Task: estimate the r2SCAN meta-GGA result for MgCrPd6 (P4/mmm).
Answer: quadrupole coupling size (Cr) 2.21 MHz and highest NQR line (Cr) 1.11 MHz

Q: What does r2SCAN+rVV10 give for the rubidium chromium titanium sulfide Rb<sub>2</sub>CrTiS<sub>4</sub> (Fddd, no. 70)?
A: The quadrupole coupling size (Cr) is 13.2 MHz, the highest NQR line (Cr) is 7.36 MHz, the field gradient Vzz (Ti) is 3.91 ×10²¹ V/m², the field gradient's asymmetry (Ti) is 0.74, the quadrupole coupling size (Ti) is 23.3 MHz and the highest NQR line (Ti) is 4.71 MHz.

Q: What does r2SCAN meta-GGA give for Y8NiSe4S3 (R-3m)?
A: The quadrupole coupling size (S) is 2.38 MHz and the highest NQR line (S) is 1.33 MHz.

Task: estimate the r2SCAN meta-GGA result for the sodium barium iron nitride NaBa<sub>2</sub>Fe<sub>2</sub>N<sub>3</sub> (C2/c, no. 15).
Answer: quadrupole coupling size (Ba) 75.2 MHz, highest NQR line (Ba) 38.5 MHz, field gradient Vzz (Fe) 9.87 ×10²¹ V/m² and field gradient's asymmetry (Fe) 0.79

Task: estimate the r2SCAN meta-GGA result for the Ca-Rh-In compound CaRhIn (P-62m, no. 189).
Answer: quadrupole coupling size (In) 39.9 MHz and highest NQR line (In) 6.61 MHz

Task: estimate the r2SCAN meta-GGA result for the Hf-Nb-Mn compound HfNb<sub>2</sub>Mn (Immm, no. 71).
Answer: quadrupole coupling size (Nb) 25.9 MHz, highest NQR line (Nb) 4.16 MHz, field gradient Vzz (Mn) 0.96 ×10²¹ V/m², field gradient's asymmetry (Mn) 0.17, quadrupole coupling size (Mn) 7.65 MHz and highest NQR line (Mn) 2.28 MHz

Q: What does r2SCAN meta-GGA give for the hafnium cobalt silicide Hf<sub>3</sub>Co<sub>6</sub>Si<sub>2</sub> (Im-3m, no. 229)?
A: The quadrupole coupling size (Co) is 23.1 MHz, the highest NQR line (Co) is 4.41 MHz, the field gradient Vzz (Si) is 2.98 ×10²¹ V/m² and the field gradient's asymmetry (Si) is 0.00.

Q: What does r2SCAN meta-GGA give for the La-Co-Ir-Pd compound La<sub>6</sub>CoIr<sub>2</sub>Pd (R3, no. 146)?
A: The quadrupole coupling size (Pd) is 106 MHz and the highest NQR line (Pd) is 31.7 MHz.

Task: estimate the r2SCAN meta-GGA result for Zr5BSb3 (P63/mcm).
Answer: quadrupole coupling size (Sb) 172 MHz and highest NQR line (Sb) 47.6 MHz

Q: What does r2SCAN+rVV10 give for BaCaBi (P4/nmm)?
A: The quadrupole coupling size (Ca) is 0.892 MHz, the highest NQR line (Ca) is 0.191 MHz, the field gradient Vzz (Bi) is 13.1 ×10²¹ V/m², the field gradient's asymmetry (Bi) is 0.00, the quadrupole coupling size (Bi) is 133 MHz and the highest NQR line (Bi) is 22.2 MHz.

Q: What does r2SCAN+rVV10 give for the barium lanthanum antimonide BaLa<sub>2</sub>Sb<sub>2</sub> (P4/mbm, no. 127)?
A: The quadrupole coupling size (Sb) is 58.4 MHz and the highest NQR line (Sb) is 17.2 MHz.

Task: estimate the r2SCAN meta-GGA result for the lanthanum cobalt phosphide LaCoP (P6<sub>3</sub>/mmc, no. 194).
Answer: quadrupole coupling size (Co) 51.0 MHz, highest NQR line (Co) 10.9 MHz, field gradient Vzz (P) 0.25 ×10²¹ V/m² and field gradient's asymmetry (P) 0.00

Task: estimate the r2SCAN meta-GGA result for MgVTeO6 (P-31c).
Answer: quadrupole coupling size (V) 7.50 MHz, highest NQR line (V) 1.60 MHz, field gradient Vzz (Te) -10.5 ×10²¹ V/m², field gradient's asymmetry (Te) 0.35, field gradient Vzz (O) 10.7 ×10²¹ V/m² and field gradient's asymmetry (O) 0.82

Task: estimate the r2SCAN meta-GGA result for the strontium gold zinc germanide Sr<sub>2</sub>Au<sub>4</sub>Zn<sub>3</sub>Ge (P-4m2, no. 115).
Answer: quadrupole coupling size (Ge) 18.7 MHz and highest NQR line (Ge) 3.12 MHz

Q: What does r2SCAN meta-GGA give for the Mg-Rh-Ga compound MgRhGa (P-62m, no. 189)?
A: The quadrupole coupling size (Ga) is 12.3 MHz and the highest NQR line (Ga) is 6.46 MHz.

Q: What does r2SCAN+U+rVV10 give for the rubidium barium iron chloride RbBaFe<sub>2</sub>Cl<sub>8</sub> (C2/m, no. 12)?
A: The quadrupole coupling size (Ba) is 74.3 MHz, the highest NQR line (Ba) is 37.3 MHz, the field gradient Vzz (Fe) is 11.7 ×10²¹ V/m² and the field gradient's asymmetry (Fe) is 0.23.

Task: estimate the r2SCAN meta-GGA result for Ba<sub>3</sub>Sc<sub>2</sub>H<sub>2</sub>O<sub>5</sub> (I4/mmm, no. 139).
Answer: quadrupole coupling size (H) 0.0057 MHz and highest NQR line (H) 0.0043 MHz

Task: estimate the r2SCAN+rVV10 result for the strontium yttrium indium bromide SrYInBr<sub>6</sub> (P-31c, no. 163).
Answer: quadrupole coupling size (Br) 65.6 MHz and highest NQR line (Br) 37.0 MHz

Task: estimate the r2SCAN+rVV10 result for C5H11NNiO7S (P21).
Answer: quadrupole coupling size (Ni) 7.08 MHz, highest NQR line (Ni) 3.86 MHz, field gradient Vzz (S) -27.5 ×10²¹ V/m², field gradient's asymmetry (S) 0.63, quadrupole coupling size (S) 46.2 MHz and highest NQR line (S) 24.6 MHz

Q: What does r2SCAN meta-GGA give for NaSbTeO<sub>6</sub> (P-31c, no. 163)?
A: The quadrupole coupling size (Sb) is 78.9 MHz, the highest NQR line (Sb) is 23.7 MHz, the field gradient Vzz (Te) is 4.49 ×10²¹ V/m², the field gradient's asymmetry (Te) is 0.00, the field gradient Vzz (O) is 10.9 ×10²¹ V/m² and the field gradient's asymmetry (O) is 0.95.

Task: estimate the r2SCAN meta-GGA result for Ti3V3Au2 (R32).
Answer: quadrupole coupling size (V) 4.57 MHz and highest NQR line (V) 0.978 MHz

Task: estimate the r2SCAN meta-GGA result for KTaSi3O9 (P-6c2).
Answer: quadrupole coupling size (Ta) 402 MHz, highest NQR line (Ta) 86.2 MHz, field gradient Vzz (Si) 2.06 ×10²¹ V/m² and field gradient's asymmetry (Si) 0.22

Q: What does r2SCAN meta-GGA give for the tantalum niobium gallium carbide TaNbGaC (P-3m1, no. 164)?
A: The quadrupole coupling size (Nb) is 28.3 MHz, the highest NQR line (Nb) is 4.71 MHz, the field gradient Vzz (Ga) is -13.2 ×10²¹ V/m², the field gradient's asymmetry (Ga) is 0.00, the quadrupole coupling size (Ga) is 54.7 MHz and the highest NQR line (Ga) is 27.4 MHz.

Q: What does r2SCAN meta-GGA give for the zinc oxide ZnO (Pbca, no. 61)?
A: The quadrupole coupling size (O) is 0.931 MHz and the highest NQR line (O) is 0.276 MHz.

Task: estimate the r2SCAN+rVV10 result for BaSc2Bi2S (P4/mmm).
Answer: quadrupole coupling size (Sc) 27.6 MHz, highest NQR line (Sc) 5.35 MHz, field gradient Vzz (Bi) 35.7 ×10²¹ V/m², field gradient's asymmetry (Bi) 0.00, quadrupole coupling size (Bi) 364 MHz and highest NQR line (Bi) 60.7 MHz

Task: estimate the r2SCAN+rVV10 result for BaAg<sub>2</sub>GeSe<sub>2</sub>S<sub>2</sub> (C2, no. 5).
Answer: quadrupole coupling size (S) 21.3 MHz and highest NQR line (S) 11.4 MHz

Task: estimate the r2SCAN meta-GGA result for the strontium platinum scandium oxide Sr<sub>2</sub>PtScO<sub>6</sub> (C2/m, no. 12).
Answer: quadrupole coupling size (Sc) 1.89 MHz and highest NQR line (Sc) 0.403 MHz

Task: estimate the r2SCAN meta-GGA result for Sr<sub>2</sub>Sc<sub>2</sub>Ge<sub>2</sub>O (I4/mmm, no. 139).
Answer: quadrupole coupling size (Sc) 10.0 MHz, highest NQR line (Sc) 2.06 MHz, field gradient Vzz (Ge) -0.16 ×10²¹ V/m², field gradient's asymmetry (Ge) 0.00, quadrupole coupling size (Ge) 0.738 MHz and highest NQR line (Ge) 0.123 MHz

Task: estimate the r2SCAN meta-GGA result for Mg<sub>2</sub>ZnSeS<sub>2</sub> (Cmc2<sub>1</sub>, no. 36).
Answer: quadrupole coupling size (S) 5.60 MHz and highest NQR line (S) 2.80 MHz

Task: estimate the r2SCAN+U+rVV10 result for Mo<sub>2</sub>OF<sub>8</sub> (C2/m, no. 12).
Answer: quadrupole coupling size (O) 1.63 MHz and highest NQR line (O) 0.443 MHz

Task: estimate the r2SCAN+rVV10 result for CmSI (R-3m).
Answer: quadrupole coupling size (I) 40.8 MHz and highest NQR line (I) 12.2 MHz

Q: What does r2SCAN+rVV10 give for ordered Rb<sub>0.5</sub>Na<sub>0.5</sub>MgBr<sub>3</sub> (C2/c, no. 15)?
A: The quadrupole coupling size (Na) is 2.37 MHz, the highest NQR line (Na) is 1.19 MHz, the field gradient Vzz (Mg) is -0.78 ×10²¹ V/m², the field gradient's asymmetry (Mg) is 0.99, the quadrupole coupling size (Mg) is 3.77 MHz and the highest NQR line (Mg) is 1.00 MHz.